We ran r2SCAN on the (001) facet of lanthanum yttrium selenide La4YSe5 in I4/m, #87 (9.0 Å film) and found that its work function is 2.20 eV.

We ran HISS+SOC on a sheet of Bi5SbS3Te6 in Cm, #8 (1 layer) and found that its calculated smallest direct gap is 0.753 eV.

When Zr2In in C2/m is calculated with r2SCAN+rVV10, the volume is 22.5 Å³/atom.

We ran r2SCAN on the N_{i} (q = 0) defect in intermetallic W5Mo3 in R32, #155 (32-atom cell) and found that its largest shift of a host atom is 0.189 Å.

We ran HSE06 on the (110) facet of intermetallic Mn2FeGa in Fm-3m, #225 (6.1 Å film) (remark: doubtful: it includes the strain energy of another functional's geometry) and found that its surface energy is 1.33 J/m2.

When the (001) facet of Sr3SeTe2 in Immm, #71 (20.6 Å film) is calculated with r2SCAN, the ionization potential is 4.47 eV.

We ran PBEsol+SOC on the (001) facet of manganese aluminum germanide MnAl2Ge in Cmcm, #63 (3.9 Å film) and found that its work function is 3.80 eV.

We ran r2SCAN on intermetallic Sc2IrNi2Pt in C2/m, #12 and found that its elastic Debye temperature is 354.1 K.

When the titanium iron platinum antimonide Ti2FePtSb2 in I-42d, #122 is calculated with HSE06, the calculated smallest direct gap is 1.631 eV.

When a neutral N vacancy in ZnPbTi4N2 in P-6m2 (32-atom cell, from the pure elements) is calculated with HSE06 (remark: doubtful: it includes the strain energy of another functional's geometry), the formation energy is 4.41 eV.

We ran HSE06 on the (10-10) facet of Ta2C (tantalum hemicarbide) in P-31m, #162 (12.4 Å film) and found that its work function is 3.38 eV.

We ran r2SCAN on Ga substituting for B in BaIr2BP in I4mm (1 in 5) and found that its substitution energy is -0.27 eV.